## low-density a-InGaZnO₄ (ρ = 5.24 g/cm³), Zn atom (neighbours O at 1.93, 1.94 and 2.06 Å; nearest metal Zn at 2.86 Å; 1.97 Å from the defect) at an O vacancy (charge +1; the missing O was bonded to 1 Ga and 2 Zn; nearest metals Ga at 1.8 Å, Zn at 2.0 Å, Zn at 2.2 Å, Zn at 3.0 Å and Ga at 3.6 Å)
LAK on r2SCAN geometries results
remark: not checked against measurements; a learned potential made the glass; the isotropic part lacks core polarization; this form is never the stable one in HSE06
⁶⁷Zn isotropic hyperfine parameter A_iso: 121 MHz
smallest-magnitude ⁶⁷Zn A-tensor principal component: 113 MHz
intermediate-magnitude principal value of the ⁶⁷Zn hyperfine tensor: 116 MHz
⁶⁷Zn HFC tensor principal value of greatest magnitude: 134 MHz